First-principles data

Calculations on the gas-phase dissociation WCl5(SMe) → WCl4(SMe) + Cl with PBE0-D3(BJ)//ωB97X-D3(BJ) (remark: not checked against measurements) yield a bond dissociation energy at 0 K of 1.90 eV.
Calculations on the gas-phase dissociation CH2FCHF → CHF=CHF + H (parent molecule: 1,2-difluoroethyl radical) with r2SCAN-D4//ωB97X-D3(BJ) (remark: not checked against measurements) yield a bond dissociation energy at 0 K of 1.78 eV.
With CCSD(T)//ωB97X-D3(BJ), we obtain for the gas-phase dissociation c-C4F6 → C4F5 (SMILES F[C]1C(F)=C(F)C1(F)F) + F (parent molecule: hexafluorocyclobutene) (remark: not checked against measurements) a bond dissociation energy at 0 K of 4.98 eV.
With ωB97M-V//ωB97X-D3(BJ), we obtain for the gas-phase dissociation Rh(thd) → Rh + thd (thd: 2,2,6,6-tetramethyl-3,5-heptanedionato) (remark: not checked against measurements; a ground state's spin is unsure; spin-contaminated; an atom's spin-orbit lowering may be too small) a bond dissociation energy at 0 K of 3.53 eV.
Calculations on the unimolecular decomposition of NO<sub>3</sub>(g) to NO<sub>2</sub>(g) and O(g) (parent molecule: the neutral radical of the nitrato ligand) with ωB97M-V//ωB97X-D3(BJ) (remark: not checked against measurements) yield a bond dissociation energy at 0 K of 2.06 eV.
Calculations on the unimolecular decomposition of Ru(O)H(g) to RuO(g) and H(g) with ωB97M-V//ωB97X-D3(BJ) (remark: not checked against measurements) yield a bond dissociation energy at 0 K of 2.79 eV.
Calculations on the gas-phase dissociation ZrCl2(NMe2) → ZrCl2 + NMe2 with ωB97M-V//ωB97X-D3(BJ) (remark: not checked against measurements) yield a bond dissociation energy at 0 K of 4.09 eV.
Calculations on the loss of NH<sub>2</sub> from MoF(NH<sub>2</sub>) to give MoF in the gas phase with PBE0-D3(BJ)//ωB97X-D3(BJ) (remark: not checked against measurements) yield a bond dissociation energy at 0 K of 3.43 eV.
With r2SCAN-D4//ωB97X-D3(BJ), we obtain for the gas-phase dissociation TaF(OH) → TaF + OH (remark: not checked against measurements; a ground state's spin is unsure) a bond dissociation energy at 0 K of 5.81 eV.
Calculations on the gas-phase dissociation TeOBr2 → TeOBr + Br with CCSD(T)//ωB97X-D3(BJ) (remark: not checked against measurements) yield a bond dissociation energy at 0 K of 2.07 eV.
With ωB97M-V//ωB97X-D3(BJ), we obtain for the gas-phase dissociation ZnMe(iBu) → ZnMe + iBu (remark: not checked against measurements) a bond dissociation energy at 0 K of 3.00 eV.
With r2SCAN-D4//ωB97X-D3(BJ), we obtain for PdCl → Pd + Cl (gas phase) (remark: not checked against measurements) a bond dissociation energy at 0 K of 3.23 eV.